DFT results

Si3CGe2 (space group I-4m2, tetragonal) by HSE => lowest optical phonon at the zone centre (negative if imaginary) 97.24 cm⁻¹
SiGe3 (space group R3m), -1.5% biaxial strain in the (0001) plane by GFN1-xTB (tight binding) => energy relative to the unstrained cell 5.157 meV/atom, mean in-plane stress, positive in tension -2.353 GPa
IrBaGe (space group P4/nmm, tetragonal), biaxially strained by +3% in the (001) plane by LDA => density of states within about 0.2 eV of the Fermi level 0.629 states/eV per atom
CdBe4MgTe6 (space group P3, trigonal) by GGA-PBEsol => mean electronic relative permittivity 7.417, long-wavelength refractive index (mean over directions) 2.723, birefringence (extraordinary less ordinary index) 0.040
Be2HgZnSe4 (space group P3m1) by PBEsol+D3(BJ) => mean electron effective mass 0.09 m_e
Ga2Al2P3Sb (space group R3m), +2.25% shear strain between [0001] and [1-100] by HSE => mean distance to the nearest neighbour 2.396 Å, shortest distance from Al to its first shell of neighbours 2.368 Å, longest distance from Al to its first shell of neighbours 2.555 Å
Cd3Zn4Se7 (space group R3m) by r²SCAN => density 5.408 g/cm³, mean distance to the nearest neighbour 2.502 Å, lattice constant a 4.133 Å, lattice constant c 71.71 Å, mean distance from the Se site to its 4 nearest neighbours 2.544 Å
In3LiSc3Si2 (space group P-62m, hexagonal), constrained to the Sc3CuIn3Si2 lattice by r2SCAN+D3(BJ)-ATM+SOC => density of states within about 0.2 eV of the Fermi level 0.419 states/eV per atom
Mg2SnGeN4 (space group I-4) by PET-MAD-S 1.6 (machine-learned potential) => formation energy -0.62 eV/atom
Li2PbF6 (space group P-31m) by r2SCAN+D3(BJ) (remark: doubtful: it includes the strain energy of another functional's geometry) => formation energy -2.69 eV/atom
AlCu2Pt (space group F-43m, cubic) by HSE12s => theoretical band gap 0.00 eV
TlO3Cl (space group R3m, rhombohedral) by r²SCAN => theoretical smallest direct gap 4.917 eV